Pt2CuGe4 (R-3m) / r2SCAN / mean Bader basin volume (Pt): 21.1 Å³ / mean Bader basin volume (Cu): 13.0 Å³ / mean Bader basin volume (Ge): 16.3 Å³
SrMgBr4 (P2/m) / r2SCAN+rVV10 / mean Bader basin volume (Sr): 19.2 Å³ / mean Bader basin volume (Mg): 6.2 Å³ / mean Bader basin volume (Br): 40.4 Å³
Ba3BiAs (Cmmm) / r2SCAN+rVV10 / mean Bader basin volume (Ba): 33.9 Å³ / mean Bader basin volume (Bi): 65.5 Å³ / mean Bader basin volume (As): 51.1 Å³
zinc-blende CdSe (F-43m) / r2SCAN+rVV10 / mean Bader basin volume (Cd): 22.2 Å³ / mean Bader basin volume (Se): 34.6 Å³
Tl2ZrSeS2 (P2_1/m) / r2SCAN+rVV10 / mean Bader basin volume (Tl): 29.3 Å³ / mean Bader basin volume (Zr): 12.9 Å³ / mean Bader basin volume (Se): 30.7 Å³ / mean Bader basin volume (S): 27.2 Å³
Mg8RuAg2 (C2/m) / r2SCAN / mean Bader basin volume (Mg): 7.8 Å³ / mean Bader basin volume (Ru): 62.0 Å³ / mean Bader basin volume (Ag): 44.3 Å³
beta-quartz beryllium fluoride / r2SCAN / mean Bader basin volume (Be): 1.3 Å³ / mean Bader basin volume (F): 17.1 Å³
Y2MgNi3Ge4 (P-4m2) / r2SCAN / mean Bader basin volume (Y): 15.5 Å³ / mean Bader basin volume (Mg): 5.7 Å³ / mean Bader basin volume (Ni): 15.8 Å³ / mean Bader basin volume (Ge): 21.0 Å³
Sr3CdIrO6 (R-3c) / r2SCAN / mean Bader basin volume (Sr): 16.2 Å³ / mean Bader basin volume (Cd): 16.0 Å³ / mean Bader basin volume (Ir): 11.7 Å³ / mean Bader basin volume (O): 13.4 Å³
CeCr2Si2C (P4/mmm) / r2SCAN / mean Bader basin volume (Ce): 18.4 Å³ / mean Bader basin volume (Cr): 10.2 Å³ / mean Bader basin volume (Si): 17.8 Å³ / mean Bader basin volume (C): 11.0 Å³
Th4GeTe4 (C2/m) / r2SCAN+rVV10 / mean Bader basin volume (Th): 25.2 Å³ / mean Bader basin volume (Ge): 30.8 Å³ / mean Bader basin volume (Te): 41.5 Å³
Ca4Ni3C4N (C2/m) / r2SCAN / mean Bader basin volume (Ca): 13.7 Å³ / mean Bader basin volume (Ni): 18.7 Å³ / mean Bader basin volume (C): 15.6 Å³ / mean Bader basin volume (N): 10.7 Å³
Sr5C4S (Cm) / r2SCAN / mean Bader basin volume (Sr): 25.6 Å³ / mean Bader basin volume (C): 21.0 Å³ / mean Bader basin volume (S): 37.0 Å³
RbMnBr2F (P4/mmm) / r2SCAN+U+rVV10 / mean Bader basin volume (Rb): 26.1 Å³ / mean Bader basin volume (Mn): 11.7 Å³ / mean Bader basin volume (Br): 35.0 Å³ / mean Bader basin volume (F): 16.5 Å³
Ti4RhN2 (Cmcm) / r2SCAN / mean Bader basin volume (Ti): 9.7 Å³ / mean Bader basin volume (Rh): 23.3 Å³ / mean Bader basin volume (N): 11.8 Å³
Nb4VRu (P4/mmm) / r2SCAN / mean Bader basin volume (Nb): 16.6 Å³ / mean Bader basin volume (V): 13.2 Å³ / mean Bader basin volume (Ru): 19.3 Å³
Hf2IrAl3 (P6_3/mmc) / r2SCAN / mean Bader basin volume (Hf): 15.8 Å³ / mean Bader basin volume (Ir): 33.6 Å³ / mean Bader basin volume (Al): 11.5 Å³
Sm9Sb5O5 (P4/n) / r2SCAN / mean Bader basin volume (Sm): 19.1 Å³ / mean Bader basin volume (Sb): 43.6 Å³ / mean Bader basin volume (O): 14.0 Å³
α-ThSi2-type lanthanum digermanide (I4_1/amd) / r2SCAN / mean Bader basin volume (La): 23.6 Å³ / mean Bader basin volume (Ge): 24.4 Å³
HfMnB4 (P6/mmm) / r2SCAN / mean Bader basin volume (Hf): 11.2 Å³ / mean Bader basin volume (Mn): 8.7 Å³ / mean Bader basin volume (B): 8.3 Å³
3R-copper aluminum oxide / r2SCAN / mean Bader basin volume (Cu): 13.1 Å³ / mean Bader basin volume (Al): 3.1 Å³ / mean Bader basin volume (O): 11.7 Å³
KTi2Cl7 (P2_1/m) / r2SCAN+U+rVV10 / mean Bader basin volume (K): 23.5 Å³ / mean Bader basin volume (Ti): 9.5 Å³ / mean Bader basin volume (Cl): 29.6 Å³
GdY2Cu3In3 (Amm2) / r2SCAN / mean Bader basin volume (Gd): 18.8 Å³ / mean Bader basin volume (Y): 16.5 Å³ / mean Bader basin volume (Cu): 20.8 Å³ / mean Bader basin volume (In): 25.1 Å³
Ba3CuGa3 (C2/m) / r2SCAN / mean Bader basin volume (Ba): 32.1 Å³ / mean Bader basin volume (Cu): 22.1 Å³ / mean Bader basin volume (Ga): 33.0 Å³